Simulation summary

* Al2Te2Se [Imm2], at 300 K: r2SCAN+rVV10 median speed of heat-carrying phonons along the highest-κ direction 1.5 km/s, median relaxation time of heat-carrying phonons along the highest-κ direction 26 ps
* NaSmTe2 (sodium samarium telluride) [R-3m]: DFT-r2SCAN 1D RMS atomic displacement (Na, 0 K) 7.8 pm, 1D RMS atomic displacement (Na, 300 K) 15.9 pm, 1D RMS atomic displacement (Te, 0 K) 4.1 pm, 1D RMS atomic displacement (Te, 300 K) 10.9 pm, 1D RMS atomic displacement (Sm, 0 K) 3.9 pm, 1D RMS atomic displacement (Sm, 300 K) 11.1 pm
* ZnBeTe2 (zinc beryllium telluride) [Pmn21]: r2SCAN+rVV10 and r2SCAN largest longitudinal piezoelectric stress constant 0.14 C/m2, maximum longitudinal piezoelectric coefficient d33* 1.8 pC/N, highest shear-mode piezoelectric charge coefficient 3.4 pC/N, absolute hydrostatic piezoelectric constant dh 0.2 pC/N, maximum longitudinal piezoelectric voltage coefficient 21.5 mV m/N, max. coupling kt² 0.2 %
* LaCuMgSe3 (lanthanum copper magnesium selenide) [P21/m], p-type conduction: r2SCAN with spin–orbit coupling (remark: The undoped crystal's own electrons and holes change the coefficient by 10 μV/K or more up to 10¹⁸ per cm³ at 900 K, and the second set's often at heavier doping and lower temperature too. Those values hang on the gap, and on giving electrons and holes the same relaxation time. r2SCAN usually makes a gap too narrow. HSE06 gives these bands a gap of 1.49 eV) 300 K Seebeck coefficient when doped to 1e+18 carriers per cubic centimeter 588 uV/K, 300 K Seebeck coefficient when doped to 1e+19 carriers per cubic centimeter 390 uV/K, 300 K Seebeck coefficient when doped to 1e+20 carriers per cubic centimeter 198 uV/K, 300 K Seebeck coefficient when doped to 1e+21 carriers per cubic centimeter 30 uV/K